Simulation summary

PbCs2ClI4Br (I4mm, #107) was studied in DFT-PBEsol, where its volume equals 40.4 Å³/atom. GaFe3Sb2 (P6/mmm, #191) was studied in BEEF-vdW, where its volume equals 17.3 Å³/atom. Within DFT (LDA), Cs2NaInCl6 (Fm-3m) is found to have a volume of 27.2 Å³/atom. AcNaSbH (P-6m2, #187) (-1% uniaxial strain along [0001]) was studied in DFT-r2SCAN, where its volume equals 23.6 Å³/atom. MgLa2GeO6 (R-3) (at 15 GPa) was studied in DFT-r2SCAN, where its volume equals 10.9 Å³/atom. InAuPt (Imma, #74) was studied in DFT-HSE06, where its volume equals 21.1 Å³/atom. Within DFT (LDA), InGa2AlSb2As2 (Cm) is found to have a volume of 26.3 Å³/atom. BiTiS2 (P-6m2, #187) was studied in PET-OMat-S (machine-learned potential), where its volume equals 22.0 Å³/atom. BiYNa2Te2Se2 (P2/m, #10) was studied in DFT-HSE06, where its volume equals 29.6 Å³/atom. ordered CsGaSe0.5Te1.5 (C2, #5) was studied in DFT-PBEsol, where its volume equals 36.8 Å³/atom. Within optB86b-vdW, Be4SO3 (Amm2, #38) is found to have a volume of 9.0 Å³/atom. CdLa3O (Pm-3m) was studied in DFT-HSE06, where its volume equals 26.4 Å³/atom. ZrPd2Sn (Fm-3m) was studied in DFT-HSE06, where its volume equals 17.8 Å³/atom. Cd4Br3Cl5 (Pm) was studied in PET-OMAD-S+D3(BJ) (machine-learned potential), where its volume equals 24.7 Å³/atom. Within DFT-r2SCAN, MgCN2 (I-42d, #122) is found to have a volume of 13.8 Å³/atom. Within DFT-r2SCAN, Cu4YMg (F-43m, #216) is found to have a volume of 15.3 Å³/atom. Ni2Al (Cmc21) (at 10 GPa) was studied in optB86b-vdW, where its volume equals 11.2 Å³/atom. CaInSCl (R3m) was studied in r2SCAN+rVV10, where its volume equals 27.7 Å³/atom. Within r2SCAN+rVV10, CoMgGe (P4/nmm, #129) is found to have a volume of 15.0 Å³/atom. Within optB88-vdW, ScPtPdZn (I-4m2) is found to have a volume of 16.0 Å³/atom. AlAg3 (R-3m, #166) was studied in MACE-MPA-0 (machine-learned potential), where its volume equals 17.4 Å³/atom. TiMoS3Se (Cm) was studied in rVV10, where its volume equals 19.6 Å³/atom. V3TiC2N2 (I4/mmm, #139) was studied in PET-MAD-S 1.6 (machine-learned potential), where its volume equals 9.0 Å³/atom. Within DFT-PBEsol, ordered Mo0.25W0.75O3 (Pm, #6) is found to have a volume of 13.9 Å³/atom.